Simulation summary

thermal ALD growth of Mo on the Mo(321) surface by alternating pulses of (η5-C5H5)Mo(CO)2(NO) and O₃, doses: 10 Pa for 2 s then 100 Pa for 10 s, with 5 s purges
functional: a mean-field microkinetic model on rev-vdW-DF2 (worse than guessing on published processes)
remark: this model missed its lab check; every site acts as a step edge in the model; the model has no sink for the precursor's carbon, so any that stays limits growth; saturation is unsure, as dense layers rebuild the surface; no growth of Mo, with solid MoO2 favoured; that may be false, as this functional puts deposition too far uphill
net GPC (Mo, 100 °C): 0.00 atoms/nm²
net GPC (Mo, 200 °C): 0.00 atoms/nm²